amorphous Al2O3 with 7.2 OH groups/nm², N atom (in C11H24N3Zr; bonded to H, 2 C and Zr; donating an H bond to O) of reacted ZrCp(NMe2)3 (turned into C11H24N3Zr (with H from the slab, on O)), 0.45 nm⁻² coverage by PBEsol ΔSCF on r2SCAN+rVV10 geometries (remark: not checked against measurements; one small patch, and a learned potential made the glass; the surface is metastable, as it has a lower form; other products may be lower) => N 1s chemical shift relative to N bonded to 2 C and Zr in gaseous cyclopentadienyltris(dimethylamido)zirconium, averaged over 3 such atoms 1.81 eV